Calculated properties

formula & symmetry & theory & remark & ΔH$_{f}$ [eV atom⁻¹] \\
\hline
orthorhombic Ag1 Cu3 Ni1 & Imm2 & GGA-PBEsol & - & 0.08 \\
rhombohedral Ba2 Rh2 Zn1 & R-3m & HSE & - & -0.39 \\
hexagonal Cu1 Ni1 Ta1 & P-6m2 & RPA@r2SCAN & - & -0.09 \\
hexagonal Ge3 Y2 Zn1 & P-6m2 & optB88-vdW & doubtful: it includes the strain energy of another functional's geometry & -0.55 \\
tetragonal Be1 Ga2 N4 Si1 & I-42m & LDA & - & -1.06 \\
monoclinic As1 Au2 Cs3 Na1 P1 & Pm & LDA & - & -0.47 \\
orthorhombic Ca1 Ga1 Ir2 Y1 & Imm2 & SCAN & doubtful: it includes the strain energy of another functional's geometry & -0.84 \\
TiIrRuGe & I-4m2 & PET-OMat-S (machine-learned potential) & - & -0.60 \\
trigonal S5 Te3 Ti4 & P3m1 & LDA & - & -1.15 \\
orthorhombic Al2 Ga2 N3 Sb1 & Cmm2 & HSE & - & -0.21 \\
rhombohedral Br6 Cd1 Li2 Sn1 & R3 & optB88-vdW & - & -1.40 \\
hexagonal B8 In1 Ta3 & P6/mmm & PET-OMat-S (machine-learned potential) & - & -0.40 \\
monoclinic Ga2 Li2 S2 Se1 Te1 & C2 & PET-OMAD-S+D3(BJ) (machine-learned potential) & - & -0.90 \\
orthorhombic Hf1 Sb4 Sc2 Ti4 Zr1 & Amm2 & GGA-PBEsol & - & -0.70 \\
trigonal As2 La1 Mg1 Ni2 & P-3m1 & SevenNet-0 (machine-learned potential) & - & -0.78 \\
tetragonal Ni1 Rh2 Zn3 & P4/mmm & WC & - & -0.39 \\
tetragonal Al1 Cr1 Mn1 & I4mm & RPA@r2SCAN & - & -0.20 \\
tetragonal Al1 Ta1 Zn1 & P4/nmm & r²SCAN & - & -0.10 \\
hexagonal Ag1 Li1 Se1 & P6$_{3}$/mmc & HSE & - & -0.66 \\
Al4PN2Sb & P-4m2 & HSE & - & -0.55 \\
tetragonal P1 Sb1 Y2 & P4/mmm & r²SCAN & - & -1.53 \\
NiGaP & F-43m & r²SCAN & - & -0.32 \\
Nb2VIr & Ama2 & r2SCAN+SOC & - & -0.47 \\
RbNiSe2 & I-4m2 & LDA & - & -0.50 \\